* Sr3MnO5 (P2_1/m): r²SCAN+U computed smallest valence-to-conduction band separation at the same k-point 2.72 eV
* Cu2Mg2O3 (P222), ISPIN = 1: r2SCAN meta-GGA ΔE_f -1.86 eV atom⁻¹
* ZrTi2NbVN5 (R3m): r2SCAN meta-GGA D_calc 6.56 g cm⁻³, signed distance to the hull of all other phases (positive above) 118 meV per atom, atomization energy per atom 6.60 eV atom⁻¹, DOS(E_F) 0.39 per eV per atom
* Fe2CrO6 (R3m): r²SCAN+U site magnetic moment (max.) 3.81 μB, magnetic polarization J 0.00 T, energy gain of the FM state over the most stable alternative spin configuration -201 meV per magnetic atom
* GaNbWS5 (Pm): r²SCAN+rVV10 ΔE_f -0.95 eV atom⁻¹
* MnGa2Si3 (C2/m): r2SCAN meta-GGA magnetic moment 0.00 μB/atom
* Al2MoO5 (C2/m): r2SCAN meta-GGA average volume per atom 10.5 A^3/atom
* Au2RuO5 (Imma): r2SCAN meta-GGA ΔE_f -0.50 eV atom⁻¹
* Mn3PdF8 (R-3), start: r²SCAN: DFT (r²SCAN) band gap of the r2SCAN starting point for G0W0 0.78 eV
* WAsBr (Pnma), (001) surface: DFT (PBEsol) γ_surf 0.03 J/m2
* Ba3Ta4O12 (P4/mmm), (100) surface: r2SCAN meta-GGA γ_surf 1.06 J/m2
* Na2FeAlMo2O10 (P-1): r²SCAN+U computed E_g 2.35 eV